Task: estimate the transition-state theory with Eckart tunneling on PBE0-D3(BJ)//ωB97X-D3(BJ) result for the gas-phase ligand exchange Cu(dmap)2 + AlH3 → CuH(dmap) + AlH2(dmap) (dmap: 1-dimethylamino-2-propoxide) (remark: not checked against measurements; in ωB97M-V at 300 °C it's limited by collisions, so only an upper bound; overstated, as the saddle lies below the reactants; the pair may be trapped as a complex).
Answer: base-10 logarithm of the limiting high-pressure rate constant k_∞ in cm³ molecule⁻¹ s⁻¹ at 100 °C -9.4, base-10 logarithm of the limiting high-pressure rate constant k_∞ in cm³ molecule⁻¹ s⁻¹ at 200 °C -9.3, base-10 logarithm of the limiting high-pressure rate constant k_∞ in cm³ molecule⁻¹ s⁻¹ at 300 °C -9.3 and base-10 logarithm of the limiting high-pressure rate constant k_∞ in cm³ molecule⁻¹ s⁻¹ at 400 °C -9.2

Task: estimate the ωB97M-V//ωB97X-D3(BJ) result for gaseous Rh(NH3) (name: amminerhodium).
Answer: proportion of Rh 4d character in the vertically ionised molecular orbital 59 %, proportion of Rh 5s character in the vertically ionised molecular orbital 36 % and root-mean-square radius of the orbital emptied on vertical ionisation 1.5 angstrom

Q: What does PBEsol give for Au cluster with 3 atoms on Mo(110) (lowest-energy geometry found, no chemical reaction with the support) (remark: the same calculation in r2SCAN+rVV10 missed its lab check)?
A: The average adatom–adatom binding energy per atom of the cluster, isolated-adatom reference (positive = attractive) is 0.08 eV, the reaction energy for cluster(N) → cluster(N−1) + isolated adatom, all adsorbed is 0.15 eV, the ΔE per atom relative to bulk metal is -0.42 eV and the energy released per atom on forming the adsorbed cluster from free gas-phase atoms (positive if exothermic) is 4.15 eV.

Q: What does LAK on r²SCAN geometries give for a Zn atom (bonded to 4 O; 2.28 Å from the defect) at interstitial H (charge +1; as a hydroxyl; nearest metals Ga at 2.3 Å, Zn at 2.3 Å, Ga at 2.4 Å, Ga at 2.6 Å and Zn at 2.8 Å) in a-GaZnO (Ga:Zn = 1:1) (remark: such values missed their lab check; a learned potential made the glass; the sign means little, as η is near 1)?
A: The C_Q (e²qQ/h) of ⁶⁷Zn is 15.8 MHz.

Q: What does CCSD(T)//ωB97X-D3(BJ) give for the gas-phase ligand exchange Si(CH3)3(N(CH3)2) + AlCl3 → SiCl(CH3)3 + Al(N(CH3)2)Cl2 (remark: not checked against measurements)?
A: The molar reaction enthalpy Δ_rH at T = 298 K is -2.8 kJ/mol.

Q: What does r²SCAN give for an O atom (bonded to 2 In and 1 Zn; 3.66 Å from the defect) at an O vacancy holding one H (charge -1; as H on metal; the missing O was bonded to 2 In and 1 Ga; nearest metals Zn at 1.5 Å, In at 1.9 Å, Zn at 2.1 Å, Zn at 2.6 Å and Ga at 3.0 Å) in amorphous InGaZnO4 quenched at 270 K/ps (remark: such values missed their lab check; a learned potential made the glass; metals trap two of the electrons, and in HSE06 such forms are almost never as stable as charge +1; includes a lasting rearrangement of the glass)?
A: The nuclear quadrupole coupling constant C_Q of ¹⁷O is 4.99 MHz and the η (EFG) is 0.48.

Q: What does RPBE-D3//r²SCAN+rVV10 give for HCl adsorbed on a bare AlN(10-10) slab (coverage 1.08 per nm², reacted: split into Cl (on Al) and H (on N), 1 Cl-H bond opened) (remark: not checked against measurements)?
A: The reactive adsorption energy from the gas (negative if exothermic) is -3.26 eV.

Q: What does HSE06 on r²SCAN geometries give for a Ga atom (bonded to 5 O; 3.03 Å from the defect) at an O vacancy (charge 0; the missing O was bonded to 2 In, 1 Ga and 1 Zn; nearest metals Ga at 1.5 Å, In at 1.9 Å, Zn at 2.0 Å, In at 2.6 Å and Ga at 3.0 Å) in amorphous phase of In-Ga-Zn-O with 3:1:2 cation stoichiometry (remark: such values missed their lab check; a learned potential made the glass)?
A: The ⁷¹Ga quadrupolar coupling constant C_Q is 11.6 MHz.

Q: What does RPBE//rev-vdW-DF2 give for the reaction TiBr4(g) + 7/3 Al(CH3)2Cl(g) + 7/2 H2(g) → TiAl(s) + 4/3 AlBr3(g) + 14/3 CH4(g) + 7/3 HCl(g) (remark: this method missed its lab check, putting depositions too far uphill)?
A: The reaction energy without zero-point or thermal corrections is -0.51 eV, the Gibbs free energy change at 200 °C for gaseous reactants and products each at 1 bar is -0.55 eV, the Gibbs free energy change at 300 °C for gaseous reactants and products each at 1 bar is -0.64 eV and the Gibbs free energy change at 400 °C for gaseous reactants and products each at 1 bar is -0.71 eV.

Q: What does scalar-relativistic LDA give for a free pair of neutral calcium and antimony atoms (state: lowest found, energy reference: free atoms) (remark: not checked against measurements)?
A: The energy relative to the separated atoms at R = 1.2 Å is 77.45 eV, the energy relative to the separated atoms at R = 1.3 Å is 52.38 eV, the energy relative to the separated atoms at R = 1.4 Å is 35.03 eV, the energy relative to the separated atoms at R = 1.5 Å is 23.41 eV, the energy relative to the separated atoms at R = 1.6 Å is 15.62 eV and the energy relative to the separated atoms at R = 1.8 Å is 6.605 eV.

Task: estimate the rev-vdW-DF2 result for iPr-amd adsorbed on Al-terminated θ-CuAl2(001) (iPr-amd: N,N'-diisopropylacetamidinate).
Answer: q_Bader(ads) -1.01 e, adsorbate-induced work function change, one adsorbate per 1.83 nm² -0.66 eV and wavenumber of the stiffest harmonic adsorbate mode 3119 cm-1

Q: What does RPBE give for Ru(0001) with adsorbed PH3 and no other surface species or termination layer (adsorbed without dissociation, 0.99/nm²) (remark: the same calculation in r2SCAN+rVV10 missed its lab check; at best metastable, as a reacted form is lower in r2SCAN+rVV10)?
A: The adsorption energy, negative when adsorption is favourable is -1.10 eV.

Task: estimate the r²SCAN result for an In atom (bonded to 5 O; 2.46 Å from the defect) at interstitial H (charge -1; as a hydroxyl; nearest metals Zn at 2.3 Å, In at 2.5 Å, In at 2.8 Å, Zn at 2.8 Å and Ga at 3.1 Å) in amorphous phase of In-Ga-Zn-O with 1:1:2 cation stoichiometry (remark: such values missed their lab check, which had only other elements; a learned potential made the glass; it may ionize in a larger cell; metals trap two of the electrons, and in HSE06 such forms are almost never as stable as charge +1; includes a lasting rearrangement of the glass).
Answer: ¹¹⁵In quadrupolar coupling constant C_Q 269 MHz and η (EFG) 0.46

Task: estimate the r²SCAN-D4//ωB97X-D3(BJ) result for the gas-phase ion-pair formation e⁻ + MoMeCl2 → MoCl2⁻ + CH3⁺ + e⁻ (remark: not checked against measurements).
Answer: 0 K thermochemical threshold energy 10.20 eV

Q: What does r²SCAN+rVV10 give for a single Cu adatom on Ta(110) with both in-plane lattice constants reduced by 3%?
A: The shortest interatomic distance to Ta at the top of the lowest hopping barrier is 2.52 angstrom, the h_TS of the easiest hop (zero at the clean surface's outermost atom) is 2.02 angstrom, the q_Bader at the saddle point of the easiest hop is -0.38 e and the adatom spin moment magnitude (Hirshfeld) at the lowest-barrier hopping saddle point is 0.00 μB.

Task: estimate the optB88-vdW//r²SCAN+rVV10 result for the reaction O-H* + HfCl4 → O-HfCl3* + HCl at a full inhibitor layer of aniline (bound by aniline + OH* → C6H6N* + H2O; 3.9 per nm²), less one molecule per cell, on amorphous Ta2O5 with 4.7 OH per 100 Å² of surface (simulation cell cross-section 1.27 nm²) (remark: not checked against measurements; one patch of a glass that a learned potential made; the slab has a lower form).
Answer: transition-state energy relative to the separated reactants -0.30 eV, activation energy E_a referenced to the adsorbed state 0.84 eV, change in transition-state energy due to the inhibitor (inhibited − uninhibited, most favorable site on each) 1.04 eV, reaction energy to the adsorbed products, relative to the separated reactants -0.72 eV and reaction energy including product desorption, relative to the separated reactants -0.54 eV

Task: estimate the HSE06 result for Zn replacing Hf near the interface of an amorphous HfO2 layer on amorphous InGaZn4O7 (within a-HfO2, 4.7 Å beyond interface 1, first shell of 7 O) (remark: one site in one model).
Answer: total spin magnetisation in charge state 0 0.00 μB, closest-neighbor bond length of the Zn atom, to O, charge state 0 1.977 angstrom and IAO partial charge on Zn (charge state 0) 1.50 e

Task: estimate the r²SCAN+rVV10 result for the reaction PH3(g) → PH2* + H* (dissociative adsorption; PH2 goes to the Ga atom and H to the P atom) at two bonded surface atoms (bare Ga and bare P) on clean (110)-oriented GaP surface (slab area 1.25 nm² per cell) (remark: its k-points omit Γ, so the gap may be too wide).
Answer: E_HOMO − E_vac of the slab before the reaction step -5.79 eV and energy of the slab's lowest unoccupied state relative to the vacuum level before reaction -3.92 eV

Task: estimate the rev-vdW-DF2//r²SCAN+rVV10 result for the reaction MoO2Cl2 → MoO2Cl* + Cl* at a full inhibitor layer of hexanethiol (bound by HexSH → C6H13S* + ½ H2; 5.6 per nm²) on bare TiN(100) slab (simulation cell cross-section 1.78 nm²) (remark: not checked against measurements; from a constrained structure, not a true saddle; the inhibitors move aside, over an unknown barrier; the top may be a constrained point on the way into the layer).
Answer: transition-state energy relative to the separated reactants 1.89 eV and change in transition-state energy due to the inhibitor (inhibited − uninhibited, most favorable site on each) 5.14 eV

Task: estimate the BEEF-vdW on rescaled rev-vdW-DF2 geometries result for I in place of one Ti atom 4.7 Å below the Si-terminated C54-TiSi2(111) surface (axes a < b < c) (remark: the same calculation in rev-vdW-DF2 missed its lab check on pure metals; the clean surface is partly reconstructed).
Answer: energy to replace one titanium atom with iodine, referred to gaseous HI less half a molecule of H2 and to solid titanium 6.93 eV

Q: What does r²SCAN+rVV10 give for one Ni atom on free-standing monolayer 1H-WS2 with two neighbouring empty S columns (at the transition state for passing through) (remark: the spin state depends on the k-mesh)?
A: The atomic moment of nickel by Hirshfeld analysis is 0.06 μB and the total spin moment M_tot is 0 μB.

Task: estimate the HSE06 on r²SCAN geometries result for an In atom (with a share of the trapped electrons; neighbours O at 2.20, 2.20, 2.25 and 2.31 Å; nearest metal In at 2.99 Å; 1.68 Å from the defect) at an O vacancy (charge 0; the missing O was bonded to 3 In; nearest metals In at 1.7 Å, In at 2.1 Å, In at 2.1 Å, In at 3.1 Å and In at 3.6 Å) in amorphous In-Ga-Zn oxide (In:Ga:Zn = 10:1:1) (remark: such values missed their lab check, which had only other elements; a learned potential made the glass).
Answer: ¹¹⁵In quadrupolar coupling constant C_Q 254 MHz and η (EFG) 0.70

Task: estimate the r²SCAN+rVV10//rev-vdW-DF2 result for the reaction Mo(CH3NCH2)(N(CH3)2)3* → Mo(N(CH3)2)3* + CH3NCH2* on Si-terminated Mo3Si(110) (remark: the same calculation in rev-vdW-DF2 missed its lab check).
Answer: E_a from the adsorbed reactant 0.32 eV

Task: estimate the r²SCAN+rVV10 result for a C atom (bonded to 3 H and Al; one of 2 alike) of intact adsorbed AlHMe2 on bare RuAl(110) (coverage 1.00 per nm²) (remark: partly dissociated, with a bond stretched by over 18%; at best metastable, as a reacted form is lower).
Answer: d_min(C–H) 1.09 angstrom, distance from C to its farthest bonded H neighbor 1.10 angstrom, C–Al bond length 1.98 angstrom and height above the topmost non-hydrogen atom of the adsorbate-free surface 3.2 angstrom